Calculated properties

1. non-crystalline In–Ga–Zn oxide with [In]:[Ga]:[Zn] = 1:3:6, Zn atom (bonded to 4 O; 3.86 Å from the defect) at an O vacancy holding two H (charge 0; as two H on metals; the missing O was bonded to 1 Ga and 3 Zn; nearest metals Zn at 2.0 Å, Zn at 2.1 Å, Ga at 2.6 Å, Zn at 2.8 Å and Zn at 3.3 Å): r2SCAN (remark: not checked against measurements; a learned potential made the glass; with the core hole its sign may differ) Zn 1s XPS binding energy shift (initial-state approximation) referenced to the mean of all Zn sites in the defect-free film -0.03 eV, initial-state Zn 1s core-level binding energy shift relative to the same atom in the defect-free structure 0.03 eV
2. non-crystalline In–Ga–Zn oxide with [In]:[Ga]:[Zn] = 4:2:3, Zn atom (bonded to 5 O; to 4 O without the defect; 3.08 Å from the defect) at interstitial H (charge -1; as a hydroxyl; nearest metals In at 2.6 Å, In at 2.7 Å, In at 2.8 Å, In at 2.8 Å and Zn at 3.1 Å): r2SCAN (remark: not checked against measurements; a learned potential made the glass; it may ionize in a larger cell; metals trap two of the electrons, and in HSE06 such forms are almost never as stable as charge +1; includes a lasting rearrangement of the glass; without the cell's charged background, about 0.2 eV higher per unit of positive charge; with the core hole its sign may differ) Zn 1s XPS binding energy shift (initial-state approximation) referenced to the mean of all Zn sites in the defect-free film -0.42 eV, initial-state Zn 1s core-level binding energy shift relative to the same atom in the defect-free structure -0.68 eV